Simulation summary

Task: estimate the HSE06 on r2SCAN geometries result for 90° Shockley partial dislocation with an N interstitial in cubic Ge [Fd-3m, no. 227] (Burgers vector 1/6⟨112⟩, line along ⟨110⟩, glide plane (111), core structure: glide set, with the double-period reconstruction, one defect per 16.1 Å of line) (remark: the same calculation in r2SCAN missed its lab check in Si; the core shifts or is rebuilt, so it depends on the defects' spacing; an electronic state is unsure).
Answer: E_b to the dislocation (q = -1, E_b > 0 attractive) 1.99 eV

Task: estimate the dielectric-dependent r2SCAN hybrid on r2SCAN geometries result for Cu on Si's site at the C core of the 90° Shockley partial in SiC [F-43m] (Burgers vector 1/6⟨112⟩, line along ⟨110⟩, glide plane (111), core structure: glide set, with the double-period reconstruction, one defect per 12.3 Å of line) (remark: the same calculation in r2SCAN missed its lab check in Si).
Answer: E_b to the dislocation (q = 0, E_b > 0 attractive) 1.71 eV

Task: estimate the r²SCAN result for Ni at an Si lattice site, negative Frank partial (vacancy type), in cubic Si [Fd-3m, no. 227] (Burgers vector 1/3⟨111⟩, line along ⟨110⟩, fault plane (111), core structure: 5/7 ring, with every atom fourfold, one defect per 15.4 Å of line) (remark: this method missed its lab check).
Answer: segregation energy to the dislocation with E_F at VBM + 0.15 eV, sign chosen so that positive means attraction 1.92 eV and segregation energy to the dislocation with E_F at VBM + 0.54 eV, sign chosen so that positive means attraction 1.85 eV

Task: estimate the HSE06 on r2SCAN geometries result for substitutional Cd on the Ga site at the Ga-core 30° Shockley partial in cubic gallium arsenide GaAs [F-43m, no. 216] (Burgers vector 1/6⟨112⟩, line along ⟨110⟩, glide plane (111), core structure: glide set, with its core atoms paired along the line, one defect per 16.0 Å of line) (remark: the same calculation in r2SCAN missed its lab check in Si; includes the potential of a charged line, which depends on the cell).
Answer: binding energy to the dislocation (positive = attractive) for a mid-gap Fermi level, charge state +1 at the core and -1 in the bulk 0.39 eV and E_b to the dislocation (q = -1, E_b > 0 attractive) 0.22 eV

Task: estimate the r²SCAN result for Al_In substitutional defect at a 30° Shockley partial with P core in cubic indium phosphide InP [F-43m, no. 216] (Burgers vector 1/6⟨112⟩, line along ⟨110⟩, glide plane (111), core structure: glide set, with its core atoms paired along the line, one defect per 16.7 Å of line) (remark: this method missed its lab check in Si).
Answer: segregation energy to the dislocation with E_F at VBM + 0.49 eV, sign chosen so that positive means attraction 0.15 eV and segregation energy to the dislocation with E_F at VBM + 0.99 eV, sign chosen so that positive means attraction 0.15 eV